Simulation summary

Ba2IrO6 (P63mc), (10-10) surface, ending in half a plane of Ba over O; r²SCAN; displacement of surface barium atoms away from the middle of the slab: -0.38 Å
monoclinic InAl$_7$N$_8$ (Cm), V$_{\mathrm{Al}}$, position 2a, x/a = 0.09, y/b = 0, z/c = 0.67; HSE06; (2-/3-) triple acceptor level above the valence band: 2.58 eV; (2-/3-) triple acceptor level below the conduction band: 1.97 eV
(010) monoclinic AgBO$_2$ surface (Cc), top layer Ag, then O, from the bulk band edges; HSE06; ionization potential (IP): 5.6 eV
(110) monoclinic In$_7$GaO$_{12}$ surface (C2/c), top layer InO$_3$, then 2 In, from the bulk band edges; HSE06; ionization potential (IP): 6.9 eV
PrPdZn (P-62m), (10-10) surface, ending in PrPdZn over Zn and, on the other side, ending in Zn over Pd; r²SCAN; surface energy γ̄ (mean of top and bottom surfaces): 1.14 J m-2; tensile surface stress averaged over both faces and all in-plane directions: 0.4 N/m
beta-Ga$_2$O$_3$ (C2/m), Ti$_{\mathrm{i}}$; r2SCAN with HSE06 band edges (remark: further charges may be stable); unpaired-spin count for q = +4: 0.00; unpaired-spin count for q = +3: 1; unpaired-spin count for q = +2: 0.00
(301) monoclinic FeSbO$_2$F$_2$ surface (C2/c), top layer FeSbO$_2$F$_2$, then FeSbO$_2$F$_2$; r2SCAN+U; tensile surface stress τ averaged over in-plane directions: 0.0 N/m
monoclinic BaPt$_2$P$_3$ (P2$_1$/c), neutral V$_{\mathrm{Ba}}$, barium-rich environment; r²SCAN; defect formation enthalpy ΔH$_f$: 4.4 eV